Compound & Symmetry & Case & Method & Remark & Result & measured \\
\hline
InTaO4 & C2/m & - & DFT (PBEsol) & - & softest optical mode frequency at q = 0 (negative if unstable) 67.65 cm⁻¹; average high-frequency dielectric constant 4.277; isotropically averaged refractive index n(λ → ∞) 2.068 & - \\
MoSnO4 & P213 & +1.5% biaxial strain in the (001) plane & PET-OMat-S (machine-learned potential) & - & cell volume per atom 19 A^3/atom & - \\
Fe3Ge & Pm-3m & +0.8% biaxial strain in the (001) plane & r2SCAN meta-GGA & - & softest optical mode frequency at q = 0 (negative if unstable) 190.0 cm⁻¹ & - \\
tetragonal AuTiZr$_{2}$N & #123 & with the lattice vectors of Zr$_{2}$VAuN & DFT (PBEsol) & - & density of states within about 0.2 eV of the Fermi energy 0.820 states/eV per atom; spin polarization P close to the Fermi level -8.43 %; largest single-site spin moment (m$_{max}$) 0.244 Bohr magnetons & - \\
TiN & F-43m & - & PET-OMAD-S (machine-learned potential) & - & K$_{0}$ 204 GPa & TiN (rock salt (B1), Fm-3m): bulk modulus = 288 GPa \\
Cd2Ag3 & Immm & - & optB88-vdW & without LO-TO splitting & maximum zone-center phonon frequency (no LO-TO splitting) 150 cm⁻¹ & - \\
monoclinic CdAg$_{2}$SiSe$_{3}$Te & #8 & +3% biaxial strain in (100), no Poisson relaxation & HSE06 hybrid DFT & - & calculated minimum direct band gap 1.177 eV; E$_{strain}$ 15.06 meV atom⁻¹; average in-plane stress (tensile positive) 2.759 GPa & - \\
monoclinic BiLaNa$_{2}$Se$_{4}$ & #10 & - & r2SCAN meta-GGA & - & softest optical mode frequency at q = 0 (negative if unstable) 40.62 cm⁻¹ & - \\
trigonal Ga$_{2}$Au$_{2}$ScCa & #164 & P = 4 GPa & r2SCAN meta-GGA & - & cell volume per atom 19 A^3/atom & - \\
cubic MgCa$_{3}$Te$_{4}$ & #221 & - & DFT (PBEsol) & - & K$_{0}$ 42 GPa & - \\
monoclinic In$_{2}$ZnTe$_{2}$Se$_{2}$ & #5 & - & DFT-LDA & - & cell volume per atom 29 A^3/atom & - \\
Si5C4Ge & I-4 & - & DFT (PBEsol) & doubtful & m$_{h}$* (harmonic average over directions) 0.691 m_0 & - \\
rhombohedral Pt$_{4}$SrO$_{8}$ & #166 & with the lattice vectors of SrNi$_{4}$O$_{8}$ & DFT (PBEsol) & - & density of states within about 0.4 eV of the Fermi energy 0.565 states/eV per atom & - \\
MgZn2Sb2 & P-3m1 & - & PBEsol+D3(BJ) & - & density of states within about 0.2 eV of the Fermi energy 0.187 states/eV per atom & - \\
tetragonal AlK$_{2}$H$_{5}$ & #123 & - & DFT (PBEsol) & - & stiffness matrix element C13 11.18 GPa; stiffness matrix element C33 67.07 GPa; stiffness matrix element C44 16.79 GPa; ν (Hill average) 0.206; isotropic aggregate V$_{P}$ 5.304 km s⁻¹; transverse acoustic velocity v$_{T}$ in polycrystalline form 3.228 km s⁻¹ & - \\
orthorhombic MoW$_{2}$TiSi$_{8}$ & #47 & - & PET-OMat-S (machine-learned potential) & - & formation energy per atom -0.4 eV per atom & - \\